DFT results

- Al1 Au2 In1 O4 in P3̄m1: HSE06 HSE06 bulk modulus 159 GPa, shear modulus (HSE06) 50 GPa, modulus of elasticity (HSE06) 136 GPa
- Sc2NiIn2Sn4 in Cmmm, (110) surface, no spin: r²SCAN+rVV10 surface energy γ 1.14 J/m²
- clinohedrite (CaZnSiO₄·H₂O): PBE0 formation energy from the elements -2.21 eV atom⁻¹
- Ca1 O1 Ti3 in Cmcm: PBEsol mean surface energy of the equilibrium morphology 1.28 J/m², surface area fraction of the dominant form on the equilibrium crystal shape 31 %, flatness of the equilibrium crystal shape 1.157, particle elongation (Gibbs–Wulff construction) 1.27, Wulff shape sphericity Ψ 0.93, 5 nm particle formation energy -0.764 eV atom⁻¹
- Co1 Hf2 V3 (022̄1) in R3̄m: the study of adsorption in HSE06+D4 (starting from r²SCAN's structures) ΔE_O* (HSE06+D4) -3.55 eV
- Ge3 Pd5 Sc2 (010) in Cmc2₁: r2SCAN surface energy γ 1.24 J/m²
- RuSi26C27 in F-43m: r2SCAN theoretical density 3.41 g/cm³, decomposition energy ΔEd (compound minus competing phases) 76 meV/atom, crystal binding energy relative to isolated atoms 6.40 eV atom⁻¹
- As1 Hf1 Ta1 in Pnma: r2SCAN rigidity modulus 93 GPa, elastic modulus 239 GPa